Relaxed structures from a DFT study of Ru on Au's site at the 1/2⟨110⟩ 60° dislocation in Au (Fm-3m)

They can include metastable forms and reference structures, such as a clean host or a free molecule. Learned potentials proposed many of the starting structures, and made any amorphous part.

The defect in the dipole's cell (Au629Ru), relaxed in PBEsol with the first 426 atoms held:
630
Lattice="43.9403 0 -0.7218 1.2405 28.2963 0.7132 0 0 8.6613" pbc="T T T"
Au 30.898 0.944 -0.379
Au 25.762 1.048 -0.359
Au 20.598 1.246 -0.286
Au 27.482 3.318 -0.309
Au 32.586 3.256 -0.284
Au 22.343 3.484 -0.265
Au 37.706 3.279 -0.156
Au 29.203 5.614 -0.243
Au 34.266 5.583 -0.192
Au 24.117 5.735 -0.234
Au 30.933 7.942 -0.177
Au 25.957 8.037 -0.189
Au 40.888 8.031 -0.162
Au 39.33 5.637 -0.109
Au 35.922 7.942 -0.146
Au 32.637 10.303 -0.128
Au 27.719 10.375 -0.126
Au 29.42 12.727 -0.066
Au 42.842 3.41 -0.025
Au 24.541 12.894 -0.036
Au 26.217 15.231 0.034
Au 21.354 15.452 0.074
Au 23.052 17.79 0.144
Au 24.841 20.127 0.2
Au 19.93 20.302 0.224
Au 26.924 22.434 0.218
Au 3.418 10.666 0.269
Au 21.758 22.606 0.272
Au 23.527 24.86 0.304
Au 25.272 27.098 0.326
Au 1.867 8.208 0.388
Au 20.11 27.293 0.397
Au 0.494 5.775 0.713
Au 2.457 1.239 0.805
Au 4.097 3.591 0.917
Au 28.332 0.979 1.065
Au 23.183 1.144 1.118
Au 7.662 1.351 1.085
Au 30.035 3.273 1.136
Au 18.012 1.334 1.193
Au 12.848 1.4 1.218
Au 35.143 3.259 1.212
Au 24.919 3.391 1.15
Au 19.751 3.582 1.217
Au 31.735 5.588 1.218
Au 26.666 5.664 1.198
Au 21.545 5.822 1.233
Au 5.761 5.899 1.224
Au 43.357 8.107 1.224
Au 9.334 3.659 1.262
Au 14.542 3.7 1.284
Au 36.798 5.597 1.295
Au 16.305 5.97 1.303
Au 33.429 7.931 1.283
Au 28.44 7.978 1.257
Au 38.409 7.977 1.301
Au 23.492 8.119 1.263
Au 18.646 8.322 1.307
Au 30.175 10.324 1.317
Au 25.274 10.454 1.323
Au 40.27 3.332 1.357
Au 41.872 5.698 1.374
Au 11.007 5.981 1.366
Au 9.122 8.33 1.445
Au 13.89 8.419 1.369
Au 20.42 10.669 1.357
Au 15.572 10.831 1.417
Au 26.977 12.796 1.392
Au 22.11 13.006 1.426
Au 10.721 10.801 1.496
Au 12.356 13.234 1.533
Au 17.24 13.196 1.471
Au 28.654 15.142 1.455
Au 23.786 15.341 1.499
Au 18.917 15.545 1.533
Au 5.866 10.718 1.619
Au 7.485 13.149 1.627
Au 9.132 15.587 1.625
Au 14.023 15.634 1.564
Au 25.477 17.678 1.568
Au 20.619 17.889 1.6
Au 10.79 18.008 1.618
Au 15.715 18.008 1.606
Au 27.253 20.022 1.619
Au 7.477 20.34 1.625
Au 12.456 20.394 1.639
Au 9.081 22.722 1.625
Au 7.237 27.334 1.633
Au 4.296 8.295 1.67
Au 22.399 20.224 1.661
Au 17.445 20.357 1.665
Au 24.326 22.521 1.693
Au 14.144 22.739 1.703
Au 19.211 22.674 1.725
Au 26.117 24.762 1.71
Au 10.732 25.063 1.705
Au 27.858 27.006 1.732
Au 20.953 24.951 1.775
Au 15.841 25.058 1.786
Au 22.688 27.201 1.808
Au 12.407 27.382 1.825
Au 17.54 27.356 1.858
Au 1.488 3.501 2.22
Au 3.093 5.848 2.314
Au 5.052 1.319 2.366
Au 30.898 0.944 2.508
Au 25.762 1.048 2.528
Au 20.598 1.246 2.601
Au 10.262 1.38 2.627
Au 27.482 3.318 2.578
Au 32.586 3.256 2.603
Au 22.343 3.484 2.622
Au 6.723 3.623 2.591
Au 29.203 5.614 2.644
Au 15.429 1.388 2.66
Au 37.706 3.279 2.731
Au 11.938 3.695 2.737
Au 17.148 3.66 2.698
Au 34.266 5.583 2.695
Au 24.117 5.735 2.653
Au 18.942 5.908 2.709
Au 30.933 7.942 2.711
Au 35.922 7.942 2.741
Au 25.957 8.037 2.698
Au 40.888 8.031 2.725
Au 21.054 8.219 2.725
Au 39.33 5.637 2.779
Au 8.383 5.939 2.796
Au 13.651 5.997 2.784
Au 11.514 8.386 2.846
Au 16.263 8.397 2.781
Au 32.637 10.303 2.759
Au 27.719 10.375 2.761
Au 22.843 10.556 2.78
Au 17.998 10.77 2.828
Au 29.42 12.727 2.821
Au 42.842 3.41 2.863
Au 13.146 10.839 2.897
Au 24.541 12.894 2.851
Au 19.678 13.114 2.891
Au 14.798 13.238 2.943
Au 26.217 15.231 2.922
Au 6.713 8.3 2.967
Au 8.297 10.752 2.992
Au 9.92 13.196 3.019
Au 21.354 15.452 2.961
Au 11.576 15.624 3.033
Au 16.472 15.608 2.99
Au 23.052 17.79 3.031
Au 18.173 17.963 3.049
Au 6.548 22.679 3.028
Au 4.653 27.264 2.984
Au 5.044 13.1 3.134
Au 6.69 15.538 3.118
Au 8.333 17.971 3.086
Au 13.252 18.023 3.052
Au 24.841 20.127 3.087
Au 19.93 20.302 3.111
Au 9.963 20.378 3.069
Au 14.952 20.387 3.098
Au 26.924 22.434 3.105
Au 11.613 22.74 3.112
Au 8.168 25.039 3.072
Au 3.418 10.666 3.156
Au 21.758 22.606 3.159
Au 16.676 22.719 3.165
Au 23.527 24.86 3.191
Au 18.393 25.019 3.232
Au 13.289 25.069 3.204
Au 25.272 27.098 3.213
Au 9.827 27.364 3.191
Au 1.867 8.208 3.275
Au 20.11 27.293 3.284
Au 14.975 27.384 3.3
Au 0.494 5.775 3.6
Au 2.457 1.239 3.692
Au 4.097 3.591 3.804
Au 28.332 0.979 3.952
Au 23.183 1.144 4.005
Au 7.662 1.351 3.972
Au 30.035 3.273 4.023
Au 24.919 3.391 4.037
Au 18.012 1.334 4.08
Au 12.848 1.4 4.105
Au 35.143 3.259 4.099
Au 19.751 3.582 4.104
Au 9.334 3.659 4.149
Au 31.735 5.588 4.105
Au 26.666 5.664 4.085
Au 21.545 5.822 4.12
Au 5.761 5.899 4.111
Au 28.44 7.978 4.144
Au 43.357 8.107 4.111
Au 40.27 3.332 4.244
Au 14.542 3.7 4.171
Au 36.798 5.597 4.182
Au 16.305 5.97 4.191
Au 33.429 7.931 4.17
Au 38.409 7.977 4.188
Au 23.492 8.119 4.15
Au 18.646 8.322 4.194
Au 30.175 10.324 4.204
Au 25.274 10.454 4.21
Au 20.42 10.669 4.245
Au 41.872 5.698 4.261
Au 11.007 5.981 4.253
Au 9.122 8.33 4.332
Au 13.89 8.419 4.257
Au 15.572 10.831 4.304
Au 26.977 12.796 4.279
Au 22.11 13.006 4.313
Au 28.654 15.142 4.342
Au 10.721 10.801 4.383
Au 12.356 13.234 4.42
Au 17.24 13.196 4.358
Au 23.786 15.341 4.386
Au 18.917 15.545 4.42
Au 5.866 10.718 4.506
Au 7.485 13.149 4.514
Au 9.132 15.587 4.512
Au 14.023 15.634 4.451
Au 25.477 17.678 4.455
Au 20.619 17.889 4.487
Au 10.79 18.008 4.505
Au 15.715 18.008 4.493
Au 27.253 20.022 4.506
Au 22.399 20.224 4.548
Au 7.477 20.34 4.512
Au 12.456 20.394 4.526
Au 9.081 22.722 4.512
Au 7.237 27.334 4.52
Au 4.296 8.295 4.557
Au 17.445 20.357 4.552
Au 24.326 22.521 4.58
Au 14.144 22.739 4.59
Au 19.211 22.674 4.612
Au 26.117 24.762 4.597
Au 10.732 25.063 4.592
Au 27.858 27.006 4.62
Au 20.953 24.951 4.662
Au 15.841 25.058 4.673
Au 22.688 27.201 4.695
Au 12.407 27.382 4.712
Au 17.54 27.356 4.746
Au 1.488 3.501 5.107
Au 3.093 5.848 5.201
Au 5.052 1.319 5.253
Au 30.898 0.944 5.395
Au 25.762 1.048 5.415
Au 20.598 1.246 5.488
Au 10.262 1.38 5.514
Au 15.429 1.388 5.547
Au 27.482 3.318 5.465
Au 32.586 3.256 5.49
Au 22.343 3.484 5.51
Au 6.723 3.623 5.478
Au 29.203 5.614 5.531
Au 24.117 5.735 5.54
Au 37.706 3.279 5.618
Au 11.938 3.695 5.624
Au 17.148 3.66 5.586
Au 34.266 5.583 5.582
Au 18.942 5.908 5.596
Au 30.933 7.942 5.598
Au 35.922 7.942 5.628
Au 25.957 8.037 5.586
Au 40.888 8.031 5.612
Au 21.054 8.219 5.612
Au 32.637 10.303 5.647
Au 27.719 10.375 5.648
Au 39.33 5.637 5.666
Au 8.383 5.94 5.683
Au 13.651 5.997 5.671
Au 11.514 8.386 5.733
Au 16.263 8.397 5.668
Au 22.843 10.556 5.667
Au 17.998 10.77 5.715
Au 29.42 12.727 5.709
Au 24.541 12.894 5.738
Au 42.842 3.41 5.75
Au 13.145 10.839 5.784
Au 19.678 13.114 5.778
Au 14.798 13.238 5.83
Au 26.217 15.231 5.809
Au 21.354 15.452 5.848
Au 6.713 8.3 5.855
Au 8.297 10.752 5.879
Au 9.92 13.196 5.906
Au 11.576 15.624 5.92
Au 16.472 15.608 5.877
Au 23.052 17.79 5.918
Au 13.252 18.023 5.939
Au 18.173 17.963 5.936
Au 6.548 22.679 5.916
Au 4.653 27.264 5.871
Au 3.418 10.666 6.043
Au 5.044 13.1 6.021
Au 6.69 15.538 6.005
Au 8.333 17.971 5.973
Au 24.841 20.127 5.974
Au 19.93 20.302 5.998
Au 9.963 20.378 5.956
Au 14.952 20.387 5.985
Au 26.924 22.434 5.992
Au 21.758 22.606 6.046
Au 11.613 22.74 5.999
Au 8.168 25.039 5.959
Au 16.676 22.719 6.052
Au 23.527 24.86 6.078
Au 18.393 25.019 6.119
Au 13.289 25.069 6.091
Au 25.272 27.098 6.1
Au 9.827 27.364 6.078
Au 1.867 8.208 6.162
Au 20.11 27.293 6.171
Au 14.975 27.384 6.187
Au 0.494 5.775 6.487
Au 2.457 1.239 6.579
Au 4.097 3.591 6.692
Au 28.332 0.979 6.839
Au 23.183 1.144 6.893
Au 7.662 1.351 6.859
Au 30.035 3.273 6.91
Au 24.919 3.391 6.925
Au 18.012 1.334 6.968
Au 12.848 1.4 6.992
Au 35.143 3.259 6.987
Au 19.751 3.582 6.991
Au 9.334 3.659 7.037
Au 31.735 5.588 6.992
Au 26.666 5.664 6.973
Au 21.545 5.822 7.007
Au 5.761 5.899 6.998
Au 28.44 7.978 7.031
Au 23.492 8.119 7.038
Au 43.357 8.107 6.999
Au 40.27 3.332 7.131
Au 14.542 3.7 7.058
Au 36.798 5.597 7.069
Au 41.872 5.698 7.149
Au 11.007 5.981 7.14
Au 16.305 5.97 7.078
Au 33.429 7.931 7.057
Au 38.409 7.977 7.075
Au 18.646 8.322 7.081
Au 13.89 8.419 7.144
Au 30.175 10.324 7.091
Au 25.274 10.454 7.098
Au 20.42 10.669 7.131
Au 9.122 8.33 7.219
Au 15.572 10.831 7.191
Au 26.977 12.796 7.167
Au 22.11 13.006 7.2
Au 17.24 13.196 7.245
Au 28.654 15.142 7.23
Au 10.721 10.801 7.27
Au 12.356 13.234 7.307
Au 23.786 15.341 7.274
Au 18.917 15.545 7.307
Au 14.023 15.634 7.338
Au 25.477 17.678 7.343
Au 4.296 8.295 7.444
Au 5.866 10.718 7.393
Au 7.485 13.149 7.402
Au 9.132 15.587 7.399
Au 20.619 17.889 7.374
Au 10.79 18.008 7.392
Au 15.715 18.008 7.38
Au 27.253 20.022 7.394
Au 22.399 20.224 7.435
Au 7.477 20.34 7.399
Au 12.456 20.394 7.413
Au 17.445 20.357 7.439
Au 9.081 22.722 7.399
Au 7.237 27.334 7.407
Au 24.326 22.521 7.468
Au 14.144 22.739 7.477
Au 19.211 22.674 7.499
Au 26.117 24.762 7.485
Au 20.953 24.951 7.549
Au 10.732 25.063 7.479
Au 27.858 27.006 7.507
Au 15.841 25.058 7.56
Au 22.688 27.201 7.582
Au 12.407 27.382 7.599
Au 17.54 27.356 7.633
Au 1.488 3.502 7.994
Au 5.052 1.319 8.14
Au 3.093 5.848 8.088
Au 10.262 1.38 8.401
Au 15.429 1.388 8.434
Au 6.723 3.623 8.365
Au 11.938 3.695 8.511
Au 17.148 3.66 8.472
Au 18.942 5.908 8.483
Au 21.054 8.219 8.499
Au 8.383 5.939 8.569
Au 13.651 5.997 8.558
Au 11.514 8.386 8.62
Au 16.263 8.397 8.555
Au 22.843 10.556 8.554
Au 17.998 10.77 8.602
Au 6.713 8.3 8.741
Au 13.146 10.839 8.671
Au 19.678 13.114 8.665
Au 14.798 13.238 8.717
Au 8.297 10.752 8.766
Au 9.92 13.196 8.793
Au 11.576 15.624 8.807
Au 16.472 15.608 8.764
Au 13.252 18.023 8.826
Au 18.173 17.963 8.823
Au 9.963 20.378 8.843
Au 6.548 22.679 8.802
Au 8.168 25.039 8.846
Au 4.653 27.264 8.757
Au 5.044 13.1 8.908
Au 6.69 15.538 8.892
Au 8.333 17.971 8.86
Au 14.952 20.387 8.872
Au 11.613 22.74 8.886
Au 16.676 22.719 8.939
Au 18.393 25.019 9.006
Au 13.289 25.069 8.977
Au 9.827 27.364 8.965
Au 14.975 27.384 9.074
Au 36.047 0.955 -0.282
Au 42.461 10.471 -0.263
Au 44.09 12.923 -0.318
Au 37.559 10.349 -0.157
Au 39.203 12.787 -0.183
Au 40.844 15.232 -0.193
Au 42.482 17.64 -0.211
Au 41.217 1.045 -0.067
Au 34.319 12.701 -0.105
Au 35.983 15.138 -0.088
Au 37.61 17.604 -0.056
Au 31.096 15.093 -0.015
Au 32.752 17.486 0.03
Ru 39.195 19.996 -0.03
Au 27.899 17.574 0.099
Au 29.648 19.94 0.143
Au 34.406 19.93 0.072
Au 32.21 22.33 0.139
Au 37.531 22.341 0.099
Au 33.932 24.625 0.178
Au 28.719 24.678 0.227
Au 39.139 24.695 0.29
Au 30.442 26.945 0.262
Au 35.61 26.94 0.281
Au 1.798 15.387 0.373
Au 40.818 26.988 0.542
Au 42.787 22.466 0.597
Au 44.373 24.81 0.697
Au 33.467 0.941 1.091
Au 40.01 10.403 1.247
Au 41.644 12.846 1.2
Au 43.292 15.286 1.177
Au 38.636 0.98 1.279
Au 35.1 10.313 1.307
Au 36.762 12.735 1.304
Au 38.41 15.186 1.307
Au 40.017 17.64 1.313
Au 41.579 20.027 1.271
Au 43.802 1.137 1.449
Au 31.87 12.694 1.362
Au 33.539 15.09 1.395
Au 35.179 17.518 1.432
Au 30.324 17.504 1.51
Au 36.817 19.979 1.45
Au 34.863 22.337 1.544
Au 4.003 22.616 1.549
Au 2.061 27.168 1.469
Au 32.029 19.906 1.554
Au 29.555 22.364 1.622
Au 40.061 22.381 1.585
Au 31.325 24.63 1.637
Au 36.534 24.651 1.632
Au 5.602 24.983 1.561
Au 4.244 15.477 1.739
Au 5.879 17.918 1.688
Au 2.526 20.205 1.717
Au 33.024 26.924 1.699
Au 0.969 10.564 1.813
Au 2.596 13.026 1.767
Au 38.205 26.965 1.815
Au 0.982 17.745 1.856
Au 41.746 24.7 1.985
Au 43.403 27.065 2.111
Au 36.046 0.955 2.604
Au 42.46 10.472 2.625
Au 44.089 12.925 2.569
Au 44.014 20.101 2.564
Au 37.558 10.349 2.73
Au 39.202 12.788 2.703
Au 40.842 15.24 2.689
Au 42.464 17.657 2.675
Au 41.218 1.046 2.819
Au 34.318 12.698 2.782
Au 35.975 15.121 2.798
Au 37.593 17.56 2.838
Au 39.193 20.019 2.828
Au 31.095 15.093 2.872
Au 32.751 17.484 2.917
Au 1.438 22.536 2.932
Au 3.027 24.902 2.944
Au 27.9 17.574 2.986
Au 29.646 19.94 3.03
Au 34.416 19.928 2.954
Au 32.202 22.33 3.026
Au 37.459 22.374 2.999
Au 4.996 20.284 3.093
Au 33.929 24.626 3.063
Au 28.719 24.679 3.114
Au 30.442 26.945 3.149
Au 3.428 17.846 3.204
Au 39.135 24.686 3.176
Au 35.608 26.939 3.168
Au 1.797 15.387 3.261
Au 40.815 26.99 3.428
Au 42.773 22.462 3.477
Au 44.378 24.808 3.583
Au 33.467 0.941 3.978
Au 40.011 10.401 4.133
Au 41.642 12.852 4.088
Au 43.286 15.293 4.063
Au 38.635 0.98 4.166
Au 35.101 10.313 4.195
Au 31.869 12.693 4.249
Au 36.762 12.732 4.193
Au 38.411 15.17 4.196
Au 40.019 17.616 4.216
Au 41.582 20.027 4.179
Au 43.802 1.137 4.336
Au 33.537 15.087 4.283
Au 35.171 17.515 4.321
Au 30.326 17.504 4.398
Au 32.028 19.905 4.437
Au 36.802 19.977 4.361
Au 34.839 22.336 4.434
Au 4.001 22.616 4.436
Au 5.602 24.982 4.448
Au 2.063 27.17 4.357
Au 29.55 22.364 4.51
Au 40.083 22.414 4.506
Au 31.325 24.63 4.525
Au 36.531 24.661 4.525
Au 4.245 15.476 4.626
Au 5.879 17.918 4.576
Au 2.528 20.205 4.607
Au 33.025 26.925 4.587
Au 0.968 10.566 4.701
Au 2.597 13.025 4.653
Au 0.973 17.748 4.74
Au 38.207 26.966 4.701
Au 41.761 24.712 4.87
Au 43.407 27.066 4.997
Au 36.045 0.955 5.493
Au 42.46 10.471 5.511
Au 44.089 12.928 5.455
Au 44.007 20.101 5.456
Au 37.558 10.348 5.617
Au 39.203 12.784 5.591
Au 40.84 15.241 5.59
Au 42.462 17.655 5.57
Au 41.218 1.045 5.707
Au 34.318 12.698 5.67
Au 35.975 15.121 5.688
Au 37.594 17.562 5.71
Au 31.097 15.093 5.759
Au 32.753 17.486 5.806
Au 34.412 19.929 5.849
Au 39.183 20.039 5.775
Au 1.433 22.535 5.82
Au 3.026 24.9 5.831
Au 27.9 17.574 5.873
Au 29.647 19.94 5.918
Au 32.206 22.33 5.912
Au 37.453 22.382 5.861
Au 4.998 20.284 5.983
Au 33.932 24.625 5.952
Au 28.719 24.678 6.002
Au 30.442 26.945 6.037
Au 1.796 15.387 6.145
Au 3.424 17.846 6.089
Au 39.145 24.686 6.068
Au 35.611 26.935 6.057
Au 40.815 26.99 6.315
Au 42.756 22.459 6.363
Au 44.372 24.803 6.472
Au 33.467 0.94 6.863
Au 43.292 15.288 6.949
Au 40.01 10.402 7.02
Au 41.644 12.846 6.973
Au 38.636 0.979 7.053
Au 35.101 10.313 7.082
Au 31.87 12.694 7.136
Au 36.762 12.734 7.081
Au 38.409 15.18 7.085
Au 40.009 17.641 7.122
Au 41.573 20.024 7.092
Au 43.805 1.139 7.224
Au 33.54 15.09 7.171
Au 35.181 17.521 7.209
Au 2.061 27.168 7.243
Au 30.325 17.504 7.285
Au 32.028 19.906 7.325
Au 36.809 19.993 7.266
Au 34.859 22.338 7.327
Au 4.003 22.616 7.323
Au 5.602 24.983 7.335
Au 29.558 22.364 7.396
Au 40.066 22.374 7.411
Au 31.327 24.629 7.411
Au 36.537 24.646 7.424
Au 2.596 13.026 7.54
Au 4.243 15.477 7.513
Au 5.877 17.918 7.462
Au 2.523 20.205 7.49
Au 33.025 26.924 7.473
Au 0.969 10.566 7.587
Au 0.979 17.744 7.625
Au 38.204 26.964 7.587
Au 41.754 24.705 7.755
Au 43.409 27.068 7.884
Au 44.018 20.098 8.339
Au 1.437 22.538 8.702
Au 3.027 24.902 8.717
Au 4.994 20.284 8.867
Au 3.426 17.846 8.977
